Computed values

Compound; Space group; Functional; Result
PdPtSn2; P21/m; r2SCAN meta-GGA; "Im ε_inter at ħω = 0.5 eV 83; Im ε_inter at ħω = 0.75 eV 59; Im ε_inter at ħω = 1 eV 38; Im ε_inter at ħω = 1.25 eV 28; Im ε_inter at ħω = 1.5 eV 24; Im ε_inter at ħω = 2 eV 16"
Tb3CuSnS7; P63; r²SCAN shifted to the HSE06 gap; "long-wavelength refractive index 2.60; clamped-ion dielectric permittivity ε(∞) 6.76; refractive index at a wavelength of 589 nm 2.78; long-wavelength birefringence 0.024; birefringence Δn at 589 nm 0.042; photon energy hν at the 1 per micron onset of direct absorption 2.78 eV"
AgIn5; Cmmm; r2SCAN meta-GGA; formation enthalpy 0.03 eV atom⁻¹
Pd4PtAg5; P-1; r2SCAN meta-GGA; maximum ρλ over the transport axes 18.1 ×10⁻¹⁶ Ω m²